Computed values

(101) surface of α-cristobalite SiO2 with a single-silanol density of 4.9 nm⁻², ordered monolayer of the silanetriol C12H12O3Si (O-H* + R-Si(OH)3 → O-Si(OH)2R* + H2O, R = biphenyl-4-yl), surface density 4.9 molecules per nm², 2 in each cell by r2SCAN+rVV10 on rev-vdW-DF2 geometries (remark: not checked against measurements; the silanes aren't cross-linked; includes a rearrangement of the surface) → average reaction energy per adsorbate (uncoated surface and gas as reference, negative = favourable) -1.17 eV
beta-trisilicon tetranitride in P6_3/m, Si vacancy, charge -1, spin 1/2, about C1 symmetry, nucleus: Si with 4 N at 1.69 to 1.75 Å, 1.69 Å from the atom with the most spin by HSE (remark: the isotropic part lacks core polarization) → eigenvalue of A(²⁹Si) closest to zero 24.6 MHz, ²⁹Si hyperfine parameter A_2 (principal values ordered by magnitude) 28.5 MHz, largest-magnitude principal value of the ²⁹Si hyperfine tensor 30.1 MHz
InGaZnO4 (amorphous, low density, 4.75 g/cm³), O atom (bonded to 1 In, 1 Ga and 1 Zn; 3.18 Å from the defect) at an O vacancy (charge 0; the missing O was bonded to 2 In and 1 Ga; nearest metals Ga at 1.6 Å, In at 1.8 Å, In at 2.4 Å, Ga at 3.4 Å and In at 3.6 Å) by r²SCAN (remark: such values missed their lab check; a learned potential made the glass) → ¹⁷O quadrupole coupling constant (C_Q) 5.01 MHz, EFG tensor asymmetry 0.17
the gas-phase dissociation SnMeBr⁻ → SnBr⁻ + CH3 by ωB97M-V//ωB97X-D3(BJ) (remark: not checked against measurements) → 0 K dissociation energy 2.23 eV
amorphous In-Ga-Zn-O (In:Ga:Zn = 3:1:2), O atom (bonded to 1 In, 1 Ga and 2 Zn; 3.10 Å from the defect) at interstitial H (charge -1; as H on metal; nearest metals Zn at 1.7 Å, In at 2.0 Å, Ga at 2.9 Å, Zn at 2.9 Å and Zn at 3.2 Å) by LAK on r2SCAN geometries (remark: such values missed their lab check; a learned potential made the glass; usually not the lowest form at this charge) → ¹⁷O quadrupole coupling constant (C_Q) 3.09 MHz
NH2* dissociation to NH* + H* at the (321) surface of molybdenum by harmonic transition-state theory on rev-vdW-DF2 (remark: this method missed its lab check on barriers) → log₁₀ of the forward rate constant k_f (s⁻¹) at 200 °C 3.6, log₁₀ of the forward rate constant k_f (s⁻¹) at 300 °C 5.3, log₁₀ of the forward rate constant k_f (s⁻¹) at 400 °C 6.4, log10 of the reverse rate constant in s⁻¹ at 300 °C, per site at unit coverages 0.6
free pair of neutral fluorine and magnesium atoms, lowest electronic state located, positive if the negative end points away from Mg by scalar-relativistic r2SCAN → electric dipole moment μ(r = 1.5 Å) 2.10 D
gas-phase dissociative ionization e⁻ + i-C3F7I → CF3CFI⁺ + CF3 + 2 e⁻, parent molecule: heptafluoro-2-iodopropane by ωB97M-V//ωB97X-D3(BJ) → 0 K thermochemical threshold energy 12.38 eV
Si44N62H26 model of a-SiN:H with 20% hydrogen content, reaction Si-H + HBr → Si-Br + H2 of one molecule with one Si-H bond, at one 1.47 Å bond picked for a low transition state, with the attacked Si bonded to 1 H and 3 N, and the leaving H to 1 Si, before the molecule comes by r2SCAN+rVV10 (remark: the glass is a bond-switching model) → net atomic charge on the attacked Si (Bader) 2.96 e, net atomic charge of the leaving H from Bader analysis -0.66 e
Hf0.5Zr0.5O2 (polar orthorhombic Pca2₁) doped with Sr on 9.38% of the cation sublattice and charge-balanced by vacancies on 4.69% of O sites, 0 GPa, Zr15Hf14Sr3O61 quasirandom supercell, single configuration by GGA-PBEsol (remark: not checked against measurements) → computed band gap (counting any defect levels) 3.58 eV
substitutional Si_(1−x)Pb_x (Fd-3m, x = 3.12%, [Pb] = 1.5×10²¹ cm⁻³), without spin-orbit coupling, periodic arrangement of neutral dopant atoms, undoped bulk r2SCAN cell dimensions by r²SCAN (remark: the same calculation in HSE06 missed its lab check; other states lie between the host-like edges) → computed bandgap shift upon doping, measured between the host-like band edges -0.121 eV
polar orthorhombic (Pca21) Hf0.5Zr0.5O2 with Cd on 9.38% of the cation sites and compensating vacancies on 4.69% of the O sites, stress-free, one quasi-random Zr15Hf14Cd3O61 cell, single domain, axis 1 the long one and 3 along the polarization as counted from fluorite by r²SCAN (remark: not checked against measurements; the polar phase is strongly distorted; a more distorted form of the stress-free polar phase is lower) → elastic modulus C44 57 GPa, elastic modulus C55 34 GPa, elastic modulus C66 71 GPa
Si(100)-(2×1), with one H on each dimer atom, C atom (in C10H10Ni; bonded to H, 2 C and Ni; one of 8 alike) of reacted NiCp2 (inserted into a surface Si-Si bond), coverage 0.85 per nm² by r2SCAN ΔSCF on r2SCAN+rVV10 geometries (remark: not checked against measurements; other products may be lower) → C 1s core-level shift with respect to C bound to 4 H atoms in gaseous CH4 -1.61 eV, initial-state C 1s chemical shift referenced to C bonded to 4 H atoms in the free CH4 molecule 1.25 eV, C 1s final-state shift (screening part only) vs. C bonded to 4 H in CH4(g) -2.86 eV
loss of S⁻ from gaseous MoSF4⁻ to give MoF4 by ωB97M-V//ωB97X-D3(BJ) (remark: not checked against measurements; unsure, as CCSD(T) disagrees) → 0 K dissociation energy 4.64 eV
Cl replacing Ni at the coincidence heterointerface of NiAl(110) and the Si-terminated (111) face of 3C-SiC, solute replacing the most open Ni atom, one per 1.16 nm², 10:14 surface-cell coincidence, 10.9° rotation, strain on SiC 1.4% and -0.6% by r²SCAN (remark: not checked against measurements; an idealized interface, with no sites tried inside the SiC; the solute relaxes over 1 Å off that site) → segregation energy relative to a substitutional site in bulk NiAl (negative = favorable segregation) -2.23 eV
Ni(iPr-dad) adsorbed on Ni-terminated δ-Ni2Si(100) (axes b < a < c), iPr-dad: 1,4-diisopropyl-1,4-diazabutadiene by rev-vdW-DF2 → maximum C–N bond distance in the adsorbate 1.49 Å
metallic silver (Ag) in Fm-3m, (111) ISF, 2% in-plane biaxial tension (strain) by r²SCAN (remark: not checked against measurements) → fault energy per unit area 23.8 mJ/m²
gaseous Ru(dmbd)(CO)2, name: dicarbonyl(2,3-dimethylbutadiene)ruthenium by ωB97X-D3(BJ) → zero-point energy correction 4.409 eV
TiSi2O6 with an amorphous structure, reaction Ti-O + H2O → Ti-OH + H-O of one molecule with one Ti-O bond, for one 1.75 Å Ti–O bond chosen for its low-energy transition state, attacked Ti coordinated by 4 O, leaving O by 2 Ti, Ti–O–Ti angle 99° by r2SCAN+rVV10 (remark: a learned potential made the glass; other bonds change too; counted from a lower form of the glass) → ZPE correction to the energy of the reactant complex (relative to the isolated molecule and pristine glass) 0.12 eV
W(110) (clean surface), reaction Mo(cht)(CO)3 → C10H7MoO3* + H* (by C-H scission; Mo(cht)(CO)3 = tricarbonyl(cycloheptatriene)molybdenum) at a full inhibitor layer of bis(dimethylamino)dimethylsilane (bound by SiMe2(NMe2)2 → SiC4H12N* + C2H6N*; 1.3 per nm²), surface cell area 1.48 nm², p = 10 Pa by transition-state theory on r2SCAN+rVV10 (remark: not checked against measurements; from a constrained structure, not a true saddle; the inhibitors move aside, over an unknown barrier; the top may be a constrained point on the way into the layer; with estimated vibrations) → Arrhenius activation energy at 250 °C, relative to the adsorbed state 1.13 eV, log10 of the first-order pre-exponential factor for reaction of the adsorbed species in s⁻¹ at 250 °C 8.9, log10 k_fwd (k_fwd in s⁻¹, adsorbed reactant) at 250 °C -2.0, log10 k_r (reverse reaction, k_r in s⁻¹) at 250 °C -3.5, decadic logarithm of the reaction probability per incident molecule at 250 °C -15.0
the gas-phase dissociative electron attachment e⁻ + Al(tBu)3 → Al(tBu)2⁻ + tBu by B2GP-PLYP-D3(BJ)//ωB97X-D3(BJ) (remark: not checked against measurements) → 0 K thermochemical threshold energy 1.76 eV
beta-Ga2O3 in C2/m, vacancy of O, on the O site with 4 Ga neighbours at a mean 2.01 Å, net spin 0 μB at charge +2 and 1 μB at charge +1, in a metastable form at charge +1 by r²SCAN (remark: one charge is never the lowest (negative U); from an extrapolated curve; such barriers missed their lab check, and real ones can be far lower) → electron capture barrier E_b (classical, CCD, initial charge state q = +2) 0.12 eV, activation barrier for capture of an electron at charge +2, Marcus model 0.14 eV
subsurface interstitial H under the Si-terminated IrSi(011) surface, axes b < a < c, the most weakly bound atom of an adsorbed layer of 10.2 H atoms/nm² (8 per cell), with the others left on the surface, most stable site 2.15 to 4.3 Å deep by RPBE on rescaled rev-vdW-DF2 geometries (remark: the same calculation in rev-vdW-DF2 missed its lab check on pure metals; a whole plane shifted sideways, so it may depend on the slab's size) → energy relative to the H adatom 1.35 eV
homogeneous gas-phase silylation step TiF4 + Si2Cl6 → Ti(SiCl3)F3 + SiCl3F by ωB97X-D3(BJ) → ΔS of reaction at 1 bar and 298 K 25.7 J/(mol K), zero-point vibrational energy contribution to the heat of reaction 0.1 kJ/mol